Computed values

Calculations on the etch step (*O)3SiF + HF(g) → (*O)2SiF2 + *OH (HF breaking the Si-O back bond; biaxially strained by -4%) on α-cristobalite SiO2(101) at a single-silanol coverage of 4.9 groups/nm² (1.50 nm² cell) with HSE06-D3(BJ)//r2SCAN+rVV10 with a CCSD(T) cluster correction (remark: r2SCAN+rVV10 missed its lab check on barriers) yield an E(TS) − E(adsorbed reactants) of 1.85 eV, a transition-state energy relative to the separated reactants of 1.22 eV and a reverse barrier height of 0.91 eV. With HSE06-D3(BJ)//r2SCAN+rVV10, we obtain for the reaction AsH3(g) → AsH2* + H* (dissociative adsorption; AsH2 goes to the Al atom and H to the As atom) at two bonded surface atoms (bare Al and bare As) on clean GaAs (110) (1.35 nm² cell) (remark: r2SCAN+rVV10 missed its lab check on barriers; a higher saddle may lie on the way) a surface reaction barrier from the adsorbed reactant, E_act of 1.18 eV, a transition-state energy relative to the separated reactants of 0.17 eV and an activation energy of the reverse reaction of 0.68 eV. With rev-vdW-DF2//r2SCAN+rVV10, we obtain for the reaction N-H* + SiH3Me → N-SiH2Me* + H2 (first ligand exchange) on (0001)-oriented beta-Si3N4 with surface concentrations of 6.0 NH2/nm2 and 6.0 NH/nm2 (1.50 nm² cell) (remark: r2SCAN+rVV10 missed its lab check on barriers) an E(TS) − E(adsorbed reactants) of 1.44 eV, a transition-state energy relative to the separated reactants of 1.16 eV, an activation barrier for the reverse reaction, starting from the adsorbed products of 1.86 eV and an overall ΔE‡ including the desorption step (greatest rise from any state to any that follows it) of 1.44 eV. With rev-vdW-DF2//r2SCAN+rVV10, we obtain for the reaction O-H* + InMe2Cl → O-InMeCl* + CH4 (first ligand exchange) on OH-covered bixbyite In2O3(111), bridging OH site density 3.4 per nm² (1.78 nm² cell) (remark: r2SCAN+rVV10 missed its lab check on barriers; a higher saddle may lie on the way) a surface reaction barrier from the adsorbed reactant, E_act of 1.21 eV, a transition-state energy relative to the separated reactants of -0.55 eV and an E_a,rev (from adsorbed products) of 1.48 eV. Calculations on the etch step (*Ge)3Ge(NH2) + HF(g) → (*Ge)2GeF(NH2) + *GeH (HF breaking the Ge-Ge back bond) on Ge(111) capped by a monolayer of H, one on each topmost Ge (1.25 nm² cell) with rev-vdW-DF2//r2SCAN+rVV10 (remark: r2SCAN+rVV10 missed its lab check on barriers; a higher saddle may lie on the way; a lower path may exist) yield a forward activation barrier starting from the adsorbed reactant of 2.27 eV, a transition-state energy relative to the separated reactants of 1.63 eV and an activation energy of the reverse reaction of 1.15 eV. With ωB97M-V//r2SCAN+rVV10, we obtain for the reaction Ga(CH3)3(g) + H* → Ga(CH3)2* + CH4(g) (exchange with a surface group; the two bonds swap partners) at a surface Si atom on Si(111) surface covered with adsorbed hydrogen (1.15 nm² cell) (remark: not checked against measurements) a surface reaction barrier from the adsorbed reactant, E_act of 1.44 eV, a transition-state energy relative to the separated reactants of 1.04 eV, an E_a,rev (from adsorbed products) of 2.09 eV and an E_a,overall incl. desorption (largest energy increase from any state to a later one) of 1.44 eV. With rev-vdW-DF2//r2SCAN+rVV10, we obtain for the ligand transfer Cl* + HBr → Br* + HCl, which hands Br to a top Cu atom (originally bonded to 3 Cl) on CuCl(110) (1.60 nm² cell) (remark: r2SCAN+rVV10 missed its lab check on barriers; a lower path may exist; the whole slab distorted, so it may not be the real surface) a forward activation barrier starting from the adsorbed reactant of 0.30 eV, a transition-state energy relative to the separated reactants of 0.02 eV, a reverse activation barrier relative to the adsorbed products of 0.53 eV and an E_a,overall (largest rise from any state to a later one, incl. desorption) of 0.30 eV. With rev-vdW-DF2//r2SCAN+rVV10, we obtain for the etch step *AlF + *O + HF(g) + H2O(g) → *AlF-F + *O-H + H2O(g), where F is shared with Al (HF splitting its H-F bond over AlF and O, with H2O as the proton's relay) on fluorinated α-Al2O3(1-102), with 8.2 terminal F and 8.2 bridging F per nm² (at a site with one Al that starts bonded to O at 1.83, O at 1.85, O at 1.88, O at 1.94, O at 2.00 and F at 1.93 Å, 1.22 nm² cell) (remark: not checked against measurements; a barrierless path may exist; a better way to the gas may need less; a higher saddle may lie on the way; no saddle was found; other bonds change too; the surface is metastable, as it has a lower form) a reaction barrier relative to the initial structure of the pathway of 3.40 eV.